Compound & Symmetry & Case & Method & Result \\
\hline
GeBi₂Te₄ & R3m & freestanding sheet, 1 layer & rVV10 & average distance from each atom to its closest neighbor 3.063 Å; vertical distance between the top and bottom atoms 11.51 Å; a 4.373 Å \\
TiVSi4 & F222 & - & PBE & average volume per atom 13.4 Å³ per atom \\
CaAl2Si2 & P-3m1 & (11-20) surface, 8.3 Å film & LDA & IP 3.81 eV \\
HfZrN₂ & P-6m2 & (11-20) face, 6.3 Å film & PBE & work function φ 3.81 eV \\
Cd₄ZnSe₄S & Cm & - & PW91 & electron band mass 0.07 mₑ \\
Al₄P₂AsSb & R3m & (11-20) face, 4.1 Å film & HSE06 & CBM depth below vacuum 3.44 eV \\
Mg2Si & Fm-3m & (111) surface, 7.3 Å film & HSE06@PBE & IP 3.67 eV \\
GaAlN2 & P3m1 & (11-20) surface, 9.4 Å film & LDA & IP 6.12 eV \\